1. NiCu2SiS4 (space group I-42m): DFT (r2SCAN) (remark: not the ground state) ρ 4.109 g/cc, mean nearest-neighbour (NN) spacing 2.196 angstrom, lattice parameter along the a axis 5.192 angstrom, c-axis length 10.26 angstrom, average distance from the Ni site to its 4 nearest neighbors 2.263 angstrom
2. Ca2FeCo3Si2P2 (space group C2), -2.4% biaxial strain in the (001) plane: DFT (r2SCAN) lattice parameter along the a axis 5.266 angstrom, b-axis length 9.562 angstrom, c-axis length 5.454 angstrom, ρ 5.212 g/cc, mean nearest-neighbour (NN) spacing 2.337 angstrom, distance from iron to the closest atom in its first coordination shell 2.175 angstrom